First-principles data

| compound | space group | theory | density of states within about 0.2 eV of the Fermi energy [states/eV per atom] | spin polarization near E_F [%] | largest local spin magnetic moment μ_spin [μ_B] |
|---|---|---|---|---|---|
| FeCoPdNi | Pmmm, #47 | DFT (r2SCAN) | 0.451 | -39.96 | 3.123 |